Calculations on P21 Te2O5(001) on P42/m La2Pd2O5(100), fit 2 with r²SCAN+rVV10 yield a work of separation of 1.23 J/m² and a shortest distance across of 1.97 Å. With r²SCAN+rVV10, we obtain for cubic LaB6(111) on an orthorhombic Tl2BeF4(100) substrate a shortest distance across of 2.37 Å and an interface dipole of 0.473 eV. With r²SCAN+rVV10 with HSE06 band edges, we obtain for a tetragonal Ca4Sb2O(001)/cubic Ge(111) stack a valence offset (film less substrate) of -1.11 eV and a conduction offset (film less substrate) of -0.415 eV. With HSE06 with r²SCAN's spin-orbit shift, we obtain for AlOCl on BiITe a calculated lower sheet's gap of 1.17 eV and a calculated upper sheet's gap of 7.51 eV. Calculations on trigonal TiSe2(0001) on a rhombohedral Sb2TeSe2(0001) substrate with r²SCAN+rVV10 (remark: this method failed a lab check: work of separation) yield a work of separation of 0.306 J/m². Calculations on Re(0001) on MgO(001) (rock salt structure) with r²SCAN+rVV10 yield a spacing of 2.66 Å. Calculations on Fm-3m ZrO2(111) on Pnma Sr2Si(100) with r²SCAN+rVV10 yield a work of separation of 0.687 J/m², a shortest distance across of 2.43 Å and an interface dipole of 1.11 eV. With r²SCAN+rVV10 with HSE06 band edges, we obtain for a hexagonal MoS2(0001)/rhombohedral Al2O3(0001) stack, lattice match 2 a valence offset (film less substrate) of 1.49 eV and a conduction offset (film less substrate) of -5.25 eV. With r²SCAN, we obtain for Ca-doped Cu at 750 K a free energy of segregation to grain boundaries of -1.31 eV, a segregation energy at the deepest site of -1.51 eV and a volume added per dissolved atom of 14.2 Å³. With r²SCAN+rVV10, we obtain for orthorhombic YSi(010) on a rhombohedral Sb(0001) substrate a work of separation of 1.22 J/m², a shortest distance across of 2.68 Å and a contact potential of -1.76 eV. With HSE06 + SOC, we obtain for the AlAs/In0.1875Ga0.8125As heterojunction, coherently strained to (110)-oriented GaAs an electron barrier from the first layer into the second of -0.237 eV, a hole barrier from the first layer into the second of -0.675 eV, a calculated first layer's gap of 1.97 eV and a calculated second layer's gap of 1.06 eV. With r²SCAN, we obtain for a-ZrO2 with a Ca overlayer (remark: a learned potential made the glass; this method failed a lab check: effective work function on HfO₂) an effective work function of 3.55 eV.